compound & space group & system & theory & remark & result \\
\hline
Cl on O's site in amorphous Ga-Zn oxide (Ga:Zn = 5:1) & - & at an O site originally bonded to Ga at 1.84 Å, Ga at 1.92 Å, Ga at 1.96 Å & HISS & a learned potential made the glass; not checked against measurements; one site in one model & (-1/+1) defect level below the bottom of the conduction band -0.12 eV \\
aluminium & #225 & Ru_Al–F_Al pair (with F off-center), 108-site supercell, pair separation 3.44 Å, lattice-site separation 4.88 Å, 2 common host neighbors, F coordinated by 3 Al & DFT-r2SCAN & - & change in total relaxation volume on association of the two defects 0.9 Å^3; largest displacement among the host lattice atoms 0.17 Å; Ru Bader charge -3.16 e; nearest Ru–Al separation 2.73 Å; Ru off-site displacement 0.06 Å; F Bader charge -1.04 e \\
gaseous Cu(NH2)(acac)⁻ & - & singlet, anion of: (acetylacetonato)(amido)copper & ωB97X-D3(BJ) & - & ZPE 3.691 eV \\
gaseous GaH2(NEtMe) & - & name: (ethylmethylamido)dihydridogallium & binary-encounter-Bethe (BEB) theory on Hartree-Fock orbitals with an ωB97M-V threshold & not checked against measurements & Maxwellian electron-impact ionization rate coefficient at Te = 2 eV 4.5e-16 m³/s; Maxwellian electron-impact ionization rate coefficient at Te = 3 eV 3.1e-15 m³/s; Maxwellian electron-impact ionization rate coefficient at Te = 5 eV 1.9e-14 m³/s; Maxwellian electron-impact ionization rate coefficient at Te = 10 eV 9.7e-14 m³/s \\
Mo(NH3)F5* → MoF5* + NH3* on the Mo/N-terminated β-Mo2N(001) surface & - & - & harmonic transition-state theory on RPBE//rev-vdW-DF2 & the program warned about an electronic state; a lower minimum than the products' lies just after the saddle & lg(k_rev/s⁻¹) at 300 °C, site-normalised, unit coverages -2.6 \\
C on the N site at the 180° domain boundary on the (10-10) plane in wurtzite AlN & - & zigzag IDB*, εxx = εyy = -2% with z along the polar axis, charge q = -1, 1 defect per 92 Å² of domain wall, wall displaced as a flat plane & r2SCAN+rVV10 & not checked against measurements; uncorrected for its images' field, which can attract the wall & easier-direction activation barrier for a domain-wall step across the defect 3.579 eV; energy barrier for the domain wall to step through the defect in the harder direction 3.748 eV; overall activation energy for the domain wall to cross the defect, easier direction 3.886 eV; overall DW propagation barrier across the defect site (harder direction) 3.909 eV \\
the gas-phase reaction GeCl2(py) → GeCl2 + pyridine & - & py: pyridine & a collision-limit estimate on CCSD(T)//PBE0-D3(BJ) & not checked against measurements & maximum possible log10 k∞ at 200 °C, k∞ in s⁻¹ 7.8; maximum possible log10 k∞ at 300 °C, k∞ in s⁻¹ 9.6; maximum possible log10 k∞ at 400 °C, k∞ in s⁻¹ 10.9 \\
otherwise adsorbate-free Si(001) 2×1 surface with one Ge atom in the subsurface directly under the adsorption site & - & reaction SiH2* → SiH* + H* (decomposition of an adsorbed fragment; the group's H moves to a surface Si atom that is bonded to its site) bridging neighbouring atoms of two dimers in one row (Si and Si), surface cell area 2.36 nm² & HSE06-D3(BJ)//r2SCAN+rVV10 & not checked against measurements & reaction energy into the product at the optimal site identified -0.42 eV \\
InGaZnO4 with an amorphous structure & - & In atom (bonded to 6 O; 3.10 Å from the defect) at interstitial H (charge -1; as H on metal; nearest metals In at 1.9 Å, Zn at 2.1 Å, Ga at 2.1 Å, Zn at 2.3 Å and In at 3.1 Å) & HSE06 on r2SCAN geometries & such values missed their lab check, which had only other elements; a learned potential made the glass; usually not the lowest form at this charge & ¹¹⁵In NMR quadrupolar coupling parameter C_Q 160 MHz \\
the reaction MoH2Cp2* → MoH2(cyclo[CCHCHCHCH])(Cp)* + H* on Mo(110) precovered with 11.4 NH per nm² & - & 1.75 nm² cell & RPBE//rev-vdW-DF2 & the layer rearranges into a higher form than its reference, and a lower one may exist; the barrier may be too low, as DFT didn't follow the whole path & TS energy vs. gas-phase reactant 3.23 eV \\
B31 nickel monosilicide & - & Fe(Ni) defect & DFT-PBEsol & not checked against measurements & hydrostatic strain-induced shift in formation energy at ΔV/V = -1.5% -4 meV; hydrostatic strain-induced shift in formation energy at ΔV/V = +1.5% 4 meV; strain-induced change in formation energy, (001) biaxial strain of -2% -125 meV; strain-induced change in formation energy, (001) biaxial strain of +2% 92 meV; strain-induced shift in formation energy, uniaxial stress along [100], ε = -1% 2 meV; strain-induced shift in formation energy, uniaxial stress along [100], ε = +1% -3 meV \\
SiH4 adsorption on clean P4_2/mnm GeO2(110) & - & molecularly adsorbed at 0.93 per nm² & r2SCAN+rVV10 & at best metastable, as a reacted form is lower in r2SCAN+rVV10 & sum of the net atomic Bader charges over the adsorbate 0.11 e; vacuum-level change caused by the adsorbate -0.67 eV \\
isolated neutral S–Ba atom pair & - & lowest electronic state found, positive when Ba carries the partial positive charge & scalar-relativistic r2SCAN & - & electric dipole moment μ(r = 0.6 Å) 0.34 D; electric dipole moment μ(r = 0.7 Å) 2.51 D; electric dipole moment μ(r = 0.8 Å) 3.73 D; electric dipole moment μ(r = 0.9 Å) 2.37 D; electric dipole moment μ(r = 1 Å) 1.90 D; electric dipole moment μ(r = 1.1 Å) 1.73 D \\
molecular H2 at an interstitial site in a-In-Zn-O (In:Zn atomic ratio 2:1) & - & mean of sites neighboring voids, εF at the CBM, chemical potential set by H2 gas & DFT-r2SCAN & a learned potential made the glass; not checked against measurements & formation energy (charge 0, where H2 splits as it settles) -0.18 eV; E_f(intact H2, q = 0) 0.25 eV \\
hydroxylated monoclinic ZrO2(-111), with 4.5 bridging OH per nm² & - & reaction O-H* + O-Zr(NMe2)3* → (O)2Zr(NMe2)2* + HNMe2 (later ligand exchange; following O-H* + Zr(NMe2)4 → O-Zr(NMe2)3* + HNMe2; the grafted Zr is bonded to two O of the surface), 1.33 nm² cell & HSE06-D3(BJ)//r2SCAN+rVV10 & r2SCAN+rVV10 missed its lab check on barriers & forward activation energy 1.26 eV; reverse reaction barrier relative to the adsorbed product state 0.61 eV \\
4H-carborundum & - & H(i) defect, 4H, q = -1 & DFT-r2SCAN & such values missed their lab check & mean initial-state C 1s binding energy shift of 6 atoms at 2.2 Å from the defect centre, relative to the pristine crystal -0.57 eV; C 1s initial-state CLS (binding-energy scale, perfect-crystal reference) of one atom at a distance of 3.7 Å from the defect centre -0.49 eV; C 1s initial-state CLS (binding-energy scale, perfect-crystal reference) of one atom at a distance of 3.8 Å from the defect centre -0.46 eV \\
Si(100)-(2×1) with the dangling bond of every dimer atom saturated by one H & - & Ir atom (in C10H14IrO4; bonded to 4 O, and to Si of the surface) of the adsorbed product of the step Si-H* + Ir(acac)3 → Si-Ir(acac)2* + Hacac, adsorption density 0.85 nm⁻² & r2SCAN on r2SCAN+rVV10 geometries & the product may have lower forms & ground-state Bader charge of Ir 0.56 e; Bader charge on Ir in the core-hole state, including the charge of the hole 0.65 e; adsorbate Bader electron gain in the core-hole state (overstates charge transfer) 0.34 \\
Cl2 on an unpassivated Ge(100) wafer surface, p(2×2) with buckled dimers & - & coverage 0.78 per nm², reacted: split into 2 × Cl (on Ge), 1 Cl-Cl bond opened & RPBE-D3//r2SCAN+rVV10 & the same calculation in r2SCAN+rVV10 missed its lab check & reactive adsorption energy relative to the gas-phase molecule (negative = exothermic) -4.02 eV \\
gaseous Ni(iPr-amd)⁻ & - & singlet, rearranged, anion of: (N,N'-diisopropylacetamidinato)nickel & ωB97M-V//ωB97X-D3(BJ) & spin-contaminated; lacks the spin-orbit correction & singlet–triplet electronic energy gap (ET − ES) 0.17 eV \\
Pd_6 cluster on TiN(111) with NH at 100% of the next-layer N sites & - & lowest total energy among the structures sampled, no cluster-surface reaction & r2SCAN+rVV10 & this method missed its lab check; this method wrongly makes the bulk metal magnetic; an idealized termination & E_f/atom, referenced to the bulk metal 1.81 eV \\
clean Ru(0001) vs. amorphous SiO2 with 4.1 OH/nm² & - & initial uptake of MoCl5 after the inhibitor butanal (100 Pa; a layer with a one-molecule gap in each cell wherever it stays), 10 Pa precursor partial pressure & transition-state theory on optB88-vdW//r2SCAN+rVV10 (no better than guessing on published processes) & r2SCAN+rVV10 missed its lab check on sticking probabilities; first steps on ideal surfaces, not a film's selectivity; one patch of a glass that a learned potential made; the slab has a lower form; this approach missed its lab check on selectivity; uptake on Ru(0001) may be too high; uptake on SiO2 may be too low & log10 uptake rate on Ru(0001) minus log10 uptake rate on SiO2 at 250 °C 0.0; log10 uptake rate on Ru(0001) minus log10 uptake rate on SiO2 at 400 °C 0.4; log10 uptake rate on Ru(0001) minus log10 uptake rate on SiO2 at 550 °C 1.0 \\
polar o-ZrO2 with 6.25% of the cations replaced by Ge & - & ε = -1% (biaxial), (111) film, Zr30Ge2O64 SQS supercell, uniform P reversal along the tetragonal-mediated path & r2SCAN+rVV10 & - & volume per cation at the transition state 33.78 Å^3; theoretical energy gap (at the transition state) 4.48 eV \\
the gas-phase reaction SbH2(OEt) → SbH + EtOH & - & - & transition-state theory on ωB97M-V//PBE0-D3(BJ) & not checked against measurements; the products need a change of spin & log10 k_uni (s⁻¹) in the high-pressure limit at 200 °C -8.5; log10 k_uni (s⁻¹) in the high-pressure limit at 300 °C -4.7; log10 k_uni (s⁻¹) in the high-pressure limit at 400 °C -1.9 \\
dried amorphous SiO2, with strained, exposed Si and 1.4 free OH per nm² & - & O atom (bonded to H and P; accepting an H bond from O, donating an H bond to O; one of 2 alike) of intact adsorbed BuPO3H2, coverage 0.69 per nm² & HSE06 ΔSCF on r2SCAN+rVV10 geometries & not checked against measurements; one small patch, and a learned potential made the glass; the surface is metastable, as it has a lower form; at best metastable, as a reacted form is lower & core-level O 1s binding-energy shift (relative to O bonded to H and P in gaseous BuPO3H2) 0.02 eV \\